DFT results

* clean Mo(110) surface, band of the antisymmetric C-H stretch of CH3 bonded to Al (2 modes per cell) at the reacting site after the step AlMe2(OiPr) → AlMe(OiPr)* + Me*, in-plane cell area of 1.1 nm²: r2SCAN+rVV10 (remark: such values missed their lab check in r2SCAN+rVV10; the product may have lower forms) harmonic frequency ω of the band's lowest-frequency mode 3083 cm⁻¹, position of the band's highest-lying mode in the harmonic approximation 3090 cm⁻¹
* α-cristobalite SiO2(101) with 4.9 single silanols per nm², band of the rock of CH3 bonded to Al (mixed with the motion of the slab's own bonds; antisymmetric Al-O stretch of O bonded to two Al and C; the lower in wavenumber of 2 such; 6 modes per cell) at the reacting site after the step O-SiMe3* + [AlMe2(OiPr)]2 → O-Al2Me3(OiPr)2* + SiMe4 (earlier: SiMe3(NMe2) binds at O-H and loses NMe2 as HNMe2), 1.6 nm² cell: r2SCAN+rVV10 (remark: such values missed their lab check in r2SCAN+rVV10; the product may have lower forms; less sure, as it couples to atoms that were held) harmonic frequency ω of the band's lowest-frequency mode 600 cm⁻¹, position of the band's highest-lying mode in the harmonic approximation 666 cm⁻¹, harmonic vibrational frequency for an electric field normal to the surface 612 cm⁻¹, harmonic wavenumber for an electric field parallel to the surface 656 cm⁻¹
* clean Ir(111) surface, band of the rock of CH3 bonded to N (mixed with the antisymmetric N-C stretch of CH3 bonded to N; the 3rd highest in wavenumber of 4 such; 5 modes per cell) at the reacting site after the step Hf(NMe2)4 → Hf(NMe2)3* + NMe2*, in-plane cell area of 1.0 nm²: r2SCAN+rVV10 (remark: such values missed their lab check in r2SCAN+rVV10; the product may have lower forms) harmonic frequency ω of the band's lowest-frequency mode 1129 cm⁻¹, position of the band's highest-lying mode in the harmonic approximation 1148 cm⁻¹
* hydroxylated monoclinic HfO$_{2}$(001) slab carrying 7.6 bridging OH groups per square nanometer, band of the bend of OH bonded to two Hf (the highest in wavenumber of 4 such; 3 modes per cell) at the reacting site before the step O-H* + (O)2HfCl2* → (O)3HfCl* + HCl (earlier: HfCl4 binds at O-H and loses Cl as HCl, then the grafted group loses Cl as HCl to another O-H; one surface proton had also moved), in-plane cell area of 1.1 nm²: r2SCAN+rVV10 (remark: such values missed their lab check in r2SCAN+rVV10) harmonic frequency ω of the band's lowest-frequency mode 1137 cm⁻¹, position of the band's highest-lying mode in the harmonic approximation 1168 cm⁻¹
* bare β-Si3N4(0001), band of the antisymmetric deformation of CH3 bonded to Si (mixed with the umbrella of CH3 bonded to N; 5 modes per cell) at the reacting site after the step SiMe3(NMe2) → SiMe3* + NMe2*, 1.5 nm² cell: r2SCAN+rVV10 (remark: such values missed their lab check in r2SCAN+rVV10; the product may have lower forms) harmonic frequency ω of the band's lowest-frequency mode 1407 cm⁻¹, position of the band's highest-lying mode in the harmonic approximation 1447 cm⁻¹, harmonic vibrational frequency for an electric field normal to the surface 1427 cm⁻¹, harmonic wavenumber for an electric field parallel to the surface 1410 cm⁻¹
* otherwise hydrogen-covered silicon (110) face, band of the Si-H stretch of SiH bonded to three Si (mixed with the antisymmetric Ge-H stretch of GeH3 bonded to Ge; 2 modes per cell) at the reacting site after the step Ge2H6(g) → GeH3* + GeH3* (at two bonded surface atoms (bare Ge and bare Ge)), in-plane cell area of 1.3 nm²: r2SCAN+rVV10 (remark: the product may have lower forms) harmonic frequency ω of the band's lowest-frequency mode 2164 cm⁻¹, position of the band's highest-lying mode in the harmonic approximation 2178 cm⁻¹, harmonic vibrational frequency for an electric field normal to the surface 2178 cm⁻¹, harmonic wavenumber for an electric field parallel to the surface 2165 cm⁻¹